[PBEsol] tetragonal CaSnN2 (#129): atomic volume = 15.6 Å³/atom
[PBEsol] Pb2Sn3HgTe6 (C2/m), -0.8% uniaxial strain along [010]: density of states within about 0.4 eV of the Fermi energy = 0.312 states/eV per atom, tension-positive uniaxial stress = -0.391 GPa
[PBEsol] ScVFe2C (P4/mmm) (remark: doubtful): atomic volume = 11.5 Å³/atom
[PBEsol] monoclinic Sc6TeSe4 (#12): formation energy = -1.40 eV/atom